| Compound | System | Theory | Distance between P and its nearest N neighbour [Å] | Bond-stretching force constant k between P and its nearest N neighbor [eV/Å²] | Distance between P and its nearest Al neighbour [Å] | Bond-stretching force constant k between P and its nearest Al neighbor [eV/Å²] | 2nd shortest P-Al interatomic distance around P [Å] | P–Al stretching force constant for the 2nd nearest Al atom [eV/Å²] |
|---|---|---|---|---|---|---|---|---|
| AlN (aluminum nitride) | phosphorus interstitial defect, q = -1 | HSE06 hybrid DFT | 1.71 | 23.9 | 2.14 | 17.0 | 2.15 | 15.3 |